Simulation summary

With r²SCAN, we obtain for orthorhombic HfGeSi (space group Cmcm) a permittivity at 633 nm (ε1) of 10 and a permittivity at 633 nm (ε2) of 23.